{"compound": "Ti5Si3/Si(111) Schottky contact, with Pd segregated at the interface", "method": "r2SCAN with HSE06 band edges", "remark": "this method failed its lab check", "Φ_Bn [eV]": 0.41, "Φ_Bp [eV]": 0.71}